DFT results

Within optB86b-vdW, HfZrS3Te (space group P3m1) is found to have a density of states within about 0.2 eV of the Fermi energy of 0.245 states/eV per atom.